We ran transition-state theory on optB88-vdW//r²SCAN+rVV10 on the reaction F* + RuO4 → RuO4F* (bound by one of its O in the place of that F) on non-crystalline HfO2 with an areal fluorine density of 6.7 atoms nm⁻² (1.19 nm² cell, gas at 10 Pa) (remark: r2SCAN+rVV10 missed its lab check on sticking probabilities; one patch of a glass that a learned potential made; the product can fall back, so it assumes a further step that takes 1 s; the slab has a lower form) and found that its log10 of the net rate per site in s⁻¹, ignoring competing reactions (150 °C) is -19.2, its log10 of the net rate per site in s⁻¹, ignoring competing reactions (250 °C) is -17.9, its log10 of the net rate per site in s⁻¹, ignoring competing reactions (350 °C) is -17.1 and its log10 of the net rate per site in s⁻¹, ignoring competing reactions (450 °C) is -16.4.
When gaseous SrBr2 (name: strontium dibromide) is calculated with PBE0-D3(BJ)//ωB97X-D3(BJ) (remark: not checked against measurements), the vertical ionization energy is 9.33 eV, the adiabatic ionization energy is 8.59 eV, the vertical electron affinity is 1.05 eV, the adiabatic electron affinity is 1.23 eV and the anion vertical detachment energy is 1.35 eV.
When the reaction O-H* + RuO4 → O-RuO3(OH)* at a full inhibitor layer of butyltrihydroxysilane (bound by Si(nBu)(OH)3 + H* → SiC4H11O2* + H2O; 2.8 per nm²) on amorphous SiO2 with 4.1 OH/nm² (1.45 nm² cell) is calculated with r²SCAN+rVV10 (remark: not checked against measurements; one patch of a glass that a learned potential made; the slab has a lower form), the transition-state energy (relative to the separated reactants) is 0.98 eV, the activation barrier (from the adsorbed state) is 1.45 eV, the shift of the transition-state energy by the inhibitor (inhibited less uninhibited surface, each at its best site) is 0.34 eV and the reaction energy (from the separated reactants to the adsorbed products) is 0.77 eV.
We ran r2SCAN on an O atom (bonded to 2 In and 2 Zn at 1.93 to 2.32 Å) in indium zinc oxide (amorphous, 1 In per 2 Zn) (defect-free, quenched sample 1) (remark: such values missed their lab check; a learned potential made the glass) and found that its quadrupole coupling C_Q of ¹⁷O is 1.73 MHz and its field-gradient asymmetry η is 0.37.